At the HSE06 on r²SCAN geometries level, an O atom (bonded to 2 In and 1 Ga; 3.97 Å from the defect) at interstitial H (charge +1; as a hydroxyl; nearest metals Zn at 2.4 Å, Zn at 2.5 Å, In at 2.7 Å, Ga at 2.7 Å and Zn at 2.8 Å) in amorphous InGaZnO4 cooled from the melt at 3 K/ps (remark: such values missed their lab check; a learned potential made the glass; includes a lasting rearrangement of the glass) shows a quadrupole coupling C_Q of ¹⁷O of 5.49 MHz.